First-principles data

Crystal & Space group & System & Functional & Remark & Result \\
\hline
Sn3Ge2Si3 & #156 & at 2 GPa & DFT (PBEsol) & without LO-TO splitting & highest optical phonon frequency at Γ 376 cm-1 \\
TiW2Pt & #40 & - & PET-OMAD-S (machine-learned potential) & - & bulk modulus K 253 GPa \\
KLaF4 & P4/mmm & on the lattice of RbLaF4 & DFT (r2SCAN) & - & mean distance to the closest neighbouring atom 2.512 angstrom; avg. NN distance at the K site (8 neighbors) 2.800 angstrom \\
Mg3ZnSi2O8 & #8 & - & DFT (r2SCAN) & - & enthalpy of formation -2.66 eV atom⁻¹ \\
Al2NP & #31 & +2% biaxial strain in the (001) plane & DFT (r2SCAN) & - & atomic volume 15.0 Å³ per atom \\
SrRhGe3 & #107 & - & DFT (r2SCAN) & - & mass density 6.738 g/cm3; mean distance to the closest neighbouring atom 2.613 angstrom; lattice parameter along the a axis 4.459 angstrom; c lattice constant 10.12 angstrom; avg. NN distance at the Rh site (5 neighbors) 2.457 angstrom \\
AlGaAs2O8 & I-4m2 & - & DFT (r2SCAN) & - & electron band mass 0.29 m₀ \\
Zr2AlO & P63/mmc & - & HSE12 & - & D(E) averaged from about 0.2 eV below to about 0.2 eV above EF 0.376 states/eV per atom \\
Sc4Sb3Se & Cmmm & - & MACE-MPA-0 (machine-learned potential) & - & VRH shear modulus G 42.16 GPa; E_VRH 103.5 GPa; Poisson's ratio νH in the Hill approximation 0.227; longitudinal sound speed in the polycrystalline material 4.744 km/s; transverse acoustic velocity vT in polycrystalline form 2.818 km/s; θD^el 320.3 K \\
matlockite-type BaFCl & P4/nmm & +2.4% shear strain between [001] and [110] & HSE12s & - & calculated electronic band gap 6.93 eV \\
Cu2InGaTe4 & #82 & - & PET-OMAD-S+D3(BJ) (machine-learned potential) & - & directionally averaged lattice thermal conductivity κL at 300 K 6.593 W/(m K); κL (⊥ c, 300 K) 6.861 W/(m K); κL,c(300 K) 6.057 W/(m K); direction-averaged lattice contribution to the thermal conductivity at 300 K with every element isotopically pure 6.688 W/(m K) \\
YScSn & P4/nmm & - & DFT (PBEsol) & - & bulk modulus K 70 GPa \\